{"compound": "W(CH2)(CH3)* → W(CH3)* + CH2* on Si-terminated tetragonal WSi2(112)", "method": "rev-vdW-DF2", "d_TS(W-C), breaking bond [Å]": 3.41, "TS imaginary mode frequency with a frozen slab (absolute value) [cm-1]": 182, "net charge on the adsorbate at the saddle point (Bader partitioning) [e]": -0.78, "ZPE correction to the forward barrier [eV]": -0.05}
{"compound": "intermediate in the aqueous cleavage of the Ga-As bond of Ga(OH)2(H2O)-AsH2 (a cluster model of GaAs) by water", "system": "1 further explicit water, in pure water, hydrolysis; at this point: with the bond whole and no new group other than water on the metal", "method": "ωB97M-V/SMD//B3LYP-D4", "WBI of the Ga–As bond to the leaving group": 0.64, "IAO partial charge of the central Ga [e]": 1.21, "IAO partial charge of the leaving arsenic atom [e]": 0.37}
{"compound": "Cl transfer from adsorbed SiClF3 to the Si/Ti-terminated C54-TiSi2(131) surface (unit cell with a < b < c) to give SiF3* and Cl*", "method": "optB88-vdW//rev-vdW-DF2", "remark": "not checked against measurements", "reaction energy with each species adsorbed separately [eV]": -1.86}
{"compound": "pristine Si(100) in the p(2×2) asymmetric-dimer structure", "system": "one impact of a neutral 5 eV H atom, incident at 90° to the surface plane, undeflected path 1.79 and 0.84 Å from Si atoms at the top and 1.4 Å below it, respectively, target temperature 0 K, depth increasing inward from the highest host atom", "method": "r²SCAN molecular dynamics", "remark": "the total energy wasn't well conserved; one trajectory, not a mean", "rise in potential energy 104.1 fs into the simulation [eV]": 1.12, "rise in potential energy 146.2 fs into the simulation [eV]": 1.16}
{"compound": "reaction Co(acac)3* → Co(CH3C(O)CHC(CH2)O)(acac)2* + H* on Co/Si-terminated CoSi(100)", "system": "acac: acetylacetonate", "method": "r²SCAN+rVV10//rev-vdW-DF2", "remark": "the same calculation in rev-vdW-DF2 missed its lab check; the slab's lower magnetic state isn't used", "activation energy from the adsorbed reactant [eV]": 0.72, "apparent activation barrier, referenced to the gas-phase reactant [eV]": -1.83}
{"compound": "a-In-Ga-O (cation ratio In:Ga = 1:5)", "system": "O atom (bonded to 2 In and 2 Ga at 1.93 to 2.22 Å), quenched structure 2, no defects", "method": "LAK on r²SCAN geometries", "remark": "such values missed their lab check; a learned potential made the glass", "¹⁷O quadrupole coupling C_Q (eQV_zz/h) [MHz]": 3.63}
{"compound": "Sn ad-cluster of 4 atoms on Mo(110)", "system": "most stable structure located, not reacted with the substrate", "method": "PBEsol", "remark": "the same calculation in r2SCAN+rVV10 missed its lab check", "E_b/n relative to isolated adatoms (positive = attractive) [eV]": 0.14, "energy cost of splitting off one atom as an isolated adatom [eV]": 0.17, "binding energy relative to separate adsorbed clusters of 2 and 2 atoms (positive if bound) [eV]": 0.12}
{"compound": "Zn(C2H5)2 adsorbate on the bare Pt(111) surface", "system": "coverage 0.94 per nm², reacted: split into ZnC2H5 (on Pt) and C2H5 (on Pt), 1 Zn-C bond opened", "method": "rev-vdW-DF2", "remark": "the same calculation in r2SCAN+rVV10 missed its lab check", "E_ads for reactive adsorption from the gas phase (negative if exothermic) [eV]": -2.87}
{"compound": "fluorinated β-Ga2O3(010), with 11.6 F per nm²", "system": "reaction Ga(CH3)2* + F* + CH4(g) → Ga(CH3)3* + HF(g) at a top Ga atom (originally bonded to 3 F and 2 O), 1.37 nm² cell", "method": "r²SCAN+rVV10", "remark": "not checked against measurements; a state may be metastable; the surface is metastable, as it has a lower form", "reaction energy ΔE for taking up the ligand [eV]": 2.01}
{"compound": "Al(OMe)3 adsorbed on α-cristobalite SiO2(101) with 4.9 single silanols per nm²", "system": "adsorbed as the whole molecule, 0.61 per square nanometre", "method": "r²SCAN+rVV10", "remark": "this method missed its lab check; counts from the monomer, though the vapour can be largely dimers", "adsorbate binding energy E_b (more negative = stronger binding) [eV]": -1.94}
{"compound": "hydroxylated (-111) face of monoclinic-phase ZrO2 bearing 4.5 bridging OH groups per square nanometer", "system": "surface Zr atom (bonded to 6 O; 1.3 Å below the adsorbate-free surface's top heavy atom) beside the adsorbed product of the step OH* + aniline → NHPh* + H2O, adsorbed at a surface density of 0.75 × 10¹⁴ per cm²", "method": "r²SCAN+rVV10", "remark": "the product may have lower forms", "shortest Zr–O bond length [Å]": 1.97, "length of the longest zirconium–oxygen bond [Å]": 2.20}
{"compound": "inward migration of fluorine at the Al/Ir-terminated (110) surface of IrAl", "system": "2.0 × 10¹⁴ F atoms/cm², migration from the most favorable site no deeper than 2.15 Å to the most favorable one 2.15–4.3 Å deep", "method": "r²SCAN+rVV10 on rescaled rev-vdW-DF2 geometries", "remark": "not checked against measurements; a whole plane shifted sideways, so it may depend on the slab's size", "E_a (overall, without ZPE) [eV]": 0.73}
{"compound": "the gas-phase dissociative ionization e⁻ + MoCl2(NCMe) → MoCl(NCMe)⁺ + Cl + 2 e⁻", "system": "NCMe: acetonitrile", "method": "CCSD(T)//ωB97X-D3(BJ)", "remark": "not checked against measurements; some of this molecule's thresholds have a large triples correction", "thermochemical threshold at 0 K [eV]": 11.08}
{"compound": "wurtzite GaN", "space_group": "P63mc", "system": "H on N's site, neutral, H relaxed off the site, like an interstitial beside a vacancy, 1e20 defects/cm³", "method": "HSE06 (partly with r²SCAN force constants) + T-matrix and Boltzmann transport", "remark": "the same calculation in r2SCAN missed its lab check; from a small supercell, whose images affect the defect strongly", "average phonon-defect scattering rate at 1 THz due to force-constant changes only [ns⁻¹]": 0.55, "average phonon-defect scattering rate at 1.5 THz due to force-constant changes only [ns⁻¹]": 3.9, "average phonon-defect scattering rate at 2 THz due to force-constant changes only [ns⁻¹]": 23, "average phonon-defect scattering rate at 3 THz due to force-constant changes only [ns⁻¹]": 110, "average phonon-defect scattering rate at 4 THz due to force-constant changes only [ns⁻¹]": 84, "average phonon-defect scattering rate at 6 THz due to force-constant changes only [ns⁻¹]": 73}
{"compound": "BF3/Rh(211) adsorption system", "method": "optB88-vdW//rev-vdW-DF2", "remark": "the same calculation in rev-vdW-DF2 missed its lab check", "adsorption energy ΔE_ads (exothermic negative) [eV]": -0.33, "formation energy referenced to gas-phase HF, BH3 and H2 [eV]": -4.56}
{"compound": "CuAu-I ordered InGaAs2", "space_group": "P-4m2", "system": "Pt on Ga's site, net spin 1 μB at charge 0 and 0 μB at charge -1", "method": "HSE06 + one-dimensional multiphonon theory", "remark": "from an extrapolated curve; other routes probably dominate; such values missed their lab check badly, and real capture can be far faster", "hole trapping cross-section at 300 K, direct multiphonon mechanism, trap charge -1 before capture [cm²]": 8.6e-16, "hole trapping cross-section at 150 K, direct multiphonon mechanism, trap charge -1 before capture [cm²]": 2.9e-17, "hole trapping cross-section at 450 K, direct multiphonon mechanism, trap charge -1 before capture [cm²]": 3.7e-15, "nonradiative hole capture coefficient at 300 K, direct multiphonon emission, for a centre initially in charge state -1 [cm³/s]": 1.5e-08, "E_a(σ_p) near 300 K, q = -1 before capture [eV]": 0.11}